r2SCAN ΔSCF predicts that a Ga atom (with a share of the trapped electrons; neighbours O at 1.91, 1.93 and 1.97 Å; nearest metal Zn at 2.42 Å; 3.77 Å from the defect) at interstitial H (charge -1; as a hydroxyl; nearest metals Zn at 2.5 Å, In at 2.6 Å, In at 2.7 Å, In at 2.7 Å and In at 2.7 Å) in amorphous InGaZnO4 generated with a cooling rate of 3 K/ps (remark: not checked against measurements; a learned potential made the glass; metals trap two of the electrons, and in HSE06 such forms are almost never as stable as charge +1; includes a lasting rearrangement of the glass; without the cell's charged background, about 0.2 eV higher per unit of positive charge) has a XPS chemical shift ΔEb of the Ga 2p level relative to its mean in the defect-free film of -0.58 eV.

HSE06 ΔSCF on r2SCAN geometries gives a Ga atom (neighbours O at 1.80, 1.80, 1.82 and 1.90 Å; nearest metal Ga at 2.82 Å; 3.75 Å from the defect) at an O vacancy (charge +2; the missing O was bonded to 4 Ga; nearest metals Ga at 2.2 Å, Ga at 2.3 Å, Ga at 3.1 Å, Ga at 3.1 Å and Ga at 3.1 Å) in amorphous oxide of In and Ga in the atomic ratio 1:5 (remark: not checked against measurements; a learned potential made the glass; includes a lasting rearrangement of the glass; without the cell's charged background, about 0.2 eV higher per unit of positive charge) a XPS chemical shift ΔEb of the Ga 2p level relative to its mean in the defect-free film of -0.63 eV.

r2SCAN ΔSCF predicts that a Ga atom (with a share of the trapped electrons; neighbours O at 1.87, 1.92 and 1.98 Å; nearest metal Ga at 2.56 Å; 1.45 Å from the defect) at an O vacancy (charge 0; the missing O was bonded to 2 Ga and 1 Zn; nearest metals Ga at 1.4 Å, Ga at 1.6 Å, Zn at 2.4 Å, Ga at 3.1 Å and Ga at 3.3 Å) in amorphous oxide of Ga and Zn in the atomic ratio 2:1 (remark: not checked against measurements; a learned potential made the glass) has a XPS chemical shift ΔEb of the Ga 2p level relative to its mean in the defect-free film of -0.15 eV.

LAK ΔSCF on r2SCAN geometries predicts that a Ga atom (with a share of the trapped electrons; neighbours O at 1.84, 1.84 and 1.87 Å; nearest metal Ga at 2.40 Å; 1.68 Å from the defect) at an O vacancy (charge 0; the missing O was bonded to 2 Ga and 1 Zn; nearest metals Ga at 1.6 Å, Ga at 1.7 Å, Zn at 2.6 Å, Ga at 3.0 Å and Ga at 3.3 Å) in amorphous oxide of Ga and Zn in the atomic ratio 5:1 (remark: not checked against measurements; a learned potential made the glass) has a XPS chemical shift ΔEb of the Ga 2p level relative to its mean in the defect-free film of -0.71 eV.